Calculated properties

- ScSnSbS₄, freestanding sheet: PBEsol mh* (harmonic average over directions) 0.296 mₑ
- BiSbSe3, sheet: PBEsol (remark: doubtful) mh* (harmonic average over directions) 0.575 mₑ
- Sn3SiO8 [R-3], +1% uniaxial strain along [11-20]: vdW-DF-cx (remark: doubtful) mh* (harmonic average over directions) 2.139 mₑ
- Pb₆S₅Se [P3̄m1]: revPBE (remark: doubtful) mh* (harmonic average over directions) 0.152 mₑ
- Cd₄Zn₂SSe₅ [P3m1], -1.5% biaxial strain in the (0001) plane: PBEsol mh* (harmonic average over directions) 0.224 mₑ, strain energy per atom 3.757 meV atom⁻¹, average in-plane stress (tensile positive) -1.439 GPa
- TaNb3N4 [C2], +2.25% shear strain between [100] and [001]: PBE (remark: doubtful: the k-points may have missed a band edge, or a crossing of bands) mh* (harmonic average over directions) 0.810 mₑ
- Cd2SiMoO7 [Cm]: PBEsol mh* (harmonic average over directions) 3.314 mₑ
- cesium silver indium chloride double perovskite [Fm3̄m], +2% uniaxial strain along [111], other dimensions held: mBJ (remark: doubtful) mh* (harmonic average over directions) 0.967 mₑ
- ordered Hf₀.₇₅Zr₀.₂₅O₂ [Amm2]: PBEsol (remark: doubtful) mh* (harmonic average over directions) 1.216 mₑ
- SnZnO₂ [P4mm]: LDA (remark: doubtful) mh* (harmonic average over directions) 1.042 mₑ
- In₂AlAs₃ [Pm]: r²SCAN mh* (harmonic average over directions) 0.126 mₑ
- hafnium oxysulfide [P2₁3], +0.75% biaxial strain in the (001) plane: PBEsol mh* (harmonic average over directions) 0.594 mₑ, strain energy per atom 1.128 meV atom⁻¹, average in-plane stress (tensile positive) 1.744 GPa